Simulation summary

r2SCAN gives interfacial Cr in the Ru(0001)/N-TiN(111) coincidence interface (N-terminated TiN) (substitutional at the Ru site under greatest compression, 1.01 nm² per solute, 16:13 supercell matching, rotation 13.9°, in-plane strain in TiN of 0.3% and 0.3%) (remark: not checked against measurements; an idealized interface, with no sites tried inside the TiN) a segregation energy from a substitutional site in bulk Ru (negative if bound) of -1.03 eV.
r2SCAN predicts that Pd at the (10-11)[1-210] symmetric tilt grain boundary of hcp Ru (A = 0.66 nm² per solute) (remark: this method missed its lab check) has a segregation energy from a substitutional site in bulk Ru (negative if bound) (most stable site) of -0.14 eV.